Simulation summary

Within PBEsol, the (010) surface of CoPt3Ni2 (space group Cmmm) (5.7 Å film) is found to have an electronic density of states near the Fermi level (within about 0.2 eV) of 1.506 states/eV per atom, a near-E<sub>F</sub> spin polarization of -45.05 % and a max. atomic spin moment m<sub>s</sub> of 2.096 μ_B.

Vanadium substituting for Mo in a sheet of tungsten molybdenum sulfide WMoS<sub>4</sub> (substituted fraction x = 1/6) was studied in r²SCAN, where its work function φ equals 5.95 eV.

A neutral missing Y atom (next to 2 Al and 5 Ga) in Y<sub>4</sub>Ga<sub>3</sub>Al intermetallic (space group Pmm2, orthorhombic) (calculated in a cell of 32 atoms) was studied in LDA (remark: doubtful: the average over energy may be far from the value at the Fermi level itself, and can even change the other way), where its electronic density of states near the Fermi level (within about 0.4 eV) equals 0.904 states/eV per atom.

A neutral Li interstitial in ZrSnPt2S8 (space group P3m1) (36-atom cell, from the pure elements) was studied in SevenNet-l3i5 (machine-learned potential) (remark: doubtful: it includes the strain energy of another functional's geometry), where its defect formation energy equals -1.94 eV.

Within r²SCAN, Nb<sub>2</sub>CrMn<sub>3</sub>Ru<sub>6</sub> intermetallic (space group C2/m, monoclinic) is found to have an electronic density of states near the Fermi level (within about 0.4 eV) of 0.646 states/eV per atom, a near-E<sub>F</sub> spin polarization of 66.99 % and a max. atomic spin moment m<sub>s</sub> of 3.580 μ_B.

An atomically thin sheet of ZrHf<sub>3</sub>S<sub>4</sub>Te<sub>4</sub> (space group Pm, monoclinic) (1-layer) was studied in rev-vdW-DF2, where its E<sub>f</sub> equals -1.19 eV atom⁻¹.

Sn substituting for Ga (site 1 of 8) in Ga<sub>8</sub>P<sub>2</sub>As<sub>3</sub>Sb<sub>3</sub> (space group Pm, monoclinic) (substituted fraction x = 1/16) was studied in r²SCAN, where its lattice parameter along the a axis equals 8.276 Å, its lattice parameter b equals 4.132 Å, its c lattice constant equals 11.64 Å, its doped-site bond distance d<sub>avg</sub>, averaged over the 4 nearest neighbours equals 2.687 Å and its relative change in volume per atom equals 2.317 %.

Within r²SCAN, the (010) facet of Pd<sub>4</sub>Cu<sub>3</sub>In<sub>2</sub> intermetallic (space group C2/m, monoclinic) (4.0 Å slab) is found to have a computed band gap of 0.00 eV.

A neutral missing P atom (site 3 of 8) in indium gallium phosphide In<sub>3</sub>GaP<sub>4</sub> (space group R3m, rhombohedral) (vs. pure elements, 48 atoms/cell) was studied in HSE06 (remark: doubtful: it includes the strain energy of another functional's geometry), where its defect formation energy equals 2.89 eV.

A neutral missing Au atom (5-fold site) in Ba<sub>2</sub>PdAu<sub>3</sub>Zn<sub>4</sub> intermetallic (space group P-4m2, tetragonal) (calculated in a cell of 30 atoms) was studied in HSEsol, where its electronic density of states near the Fermi level (within about 0.4 eV) equals 0.372 states/eV per atom.

Within PBEsol, a neutral Sc antisite on the Pt site (next to 12 Pt) in ScPt<sub>7</sub> intermetallic (space group Fm-3m, cubic) (32-atom cell, Sc-rich growth conditions) is found to have a defect formation energy of -4.50 eV.

Within MS1, W substituting for Sc in Sc<sub>2</sub>Pd<sub>5</sub>Al intermetallic (space group Pbam, orthorhombic) (substituted fraction x = 1/8) is found to have an electronic density of states near the Fermi level (within about 0.4 eV) of 0.622 states/eV per atom.

orthorhombic barium silicide (space group Pnma, orthorhombic) was studied in DD-r2SCANH, where its computed largest E<sub>g</sub> near the Fermi energy equals 1.391 eV and its computed HOMO-LUMO gap equals 1.391 eV. In experiments on it, the band gap is 1.3 eV (orthorhombic, BaSi2 type, 300 K, indirect; one of two listed values).

P substituting for S (next to 3 Hg and 1 Zn) in Zn<sub>3</sub>HgS<sub>3</sub>Te (space group P3m1, trigonal) (substituted fraction x = 1/12) was studied in HSE06, where its substitution energy equals 1.45 eV.

Within r²SCAN, a neutral missing Mg atom in magnesium mercury selenide MgHgSe<sub>2</sub> (space group I-42d, tetragonal) (vs. pure elements, 32 atoms/cell) is found to have a defect formation energy of 5.10 eV.

Within r2SCAN0, a neutral La-on-Ba antisite in Ba2LaRuO6 (space group P-1) (30-atom cell) (remark: not the ground state) is found to have a computed HOMO-LUMO gap of 0.000 eV, a net spin magnetisation per cell of 8 μ_B and a max. atomic spin moment m<sub>s</sub> of 2.197 μ_B.